We ran PBEsol on rhombohedral Ga₂Al₃N₅ in R3m, no. 160 and found that its atomic volume is 10.8 Å3/atom. When a sheet of WReS₃Se (+1.5% uniaxial strain in its plane, at right angles to a shortest lattice vector) is calculated with PBE (remark: doubtful), the work function is 4.49 eV. When orthorhombic Mg₅S₂Se₂Te in Imm2, no. 44 is calculated with SevenNet-l3i5 (machine-learned potential), the Hill-averaged shear modulus GH is 17.59 GPa, the Young's modulus E in the Hill approximation is 46.65 GPa, the Poisson's ratio (Hill) is 0.326, the polycrystalline longitudinal sound velocity is 4.811 km s⁻¹, the shear sound speed (polycrystalline) is 2.442 km s⁻¹ and the Debye temperature derived from elastic moduli is 273.2 K. We ran PET-OMAD-S (machine-learned potential) on delta′-NbN in P6₃/mmc, no. 194 (-3% biaxial strain in the (10-10) plane, other dimensions held) and found that its lowest zone-center optical phonon frequency (negative if imaginary) is 202.3 cm⁻¹. We ran rev-vdW-DF2 on HfPtS4 in P2/m (+0.75% biaxial strain in the (100) plane) (remark: doubtful) and found that its harmonic average of the effective mass of holes over crystal directions is 0.705 m₀. We ran PBE on tetragonal Ba₃CaAs₂O in P4/mmm, no. 123 (on the lattice of Ba3CaP2O) and found that its N(E) within ~0.2 eV of EF is 0.216 states/eV per atom. When a sheet of Ga6Te3Se2S (+2% biaxial strain in its plane) is calculated with LDA (remark: doubtful), the ionisation energy is 5.73 eV. We ran PET-OMat-S (machine-learned potential) on orthorhombic WMoN₂ in Pmm2, no. 25 (+3% biaxial strain in the (010) plane) and found that its atomic volume is 10.6 Å3/atom. We ran PBE on rutile GeO2 in P42/mnm (+1.6% uniaxial strain along [100]) and found that its harmonic average of the effective mass of holes over crystal directions is 1.494 m₀, its elastic strain energy is 1.269 meV per atom and its axial stress under uniaxial loading (tensile positive) is 2.672 GPa. When BiAsSe2Te in R3m is calculated with LDA, the E_f is -0.15 eV/atom. When monoclinic TlAg₃Se₂ in C2/m, no. 12 (-0.8% biaxial strain in the (001) plane) is calculated with r2SCAN (remark: doubtful), the harmonic average of the effective mass of holes over crystal directions is 0.348 m₀. We ran PBE on 14H-SiC in P3m1, no. 156 (+1% biaxial strain in the (10-10) plane) and found that its elastic strain energy is 3.382 meV per atom and its mean in-plane stress (negative in compression) is 5.160 GPa. We ran EAM (force field) on tetragonal Fe₄Co₅Ni in P4/mmm, no. 123 (+1.5% uniaxial strain along [100]) and found that its atomic volume is 11.3 Å3/atom. We ran PBEsol on monoclinic La₅YO₉ in Cm, no. 8 (remark: doubtful) and found that its harmonic average of the effective mass of holes over crystal directions is 2.230 m₀. We ran LDA (VWN) on rock-salt InN in Fm3̄m, no. 225 (remark: doubtful: the gap is so narrow that the bands may be crossed or inverted) and found that its calculated Eg (direct) is 0.896 eV. When InN (P63mc) is measured, the band gap is 0.7 eV (approximate). We ran LDA on CuAlSe2 in Amm2 and found that its N(E) within ~0.2 eV of EF is 0.200 states/eV per atom and its average band velocity magnitude at EF is 8.525 10⁵ m/s.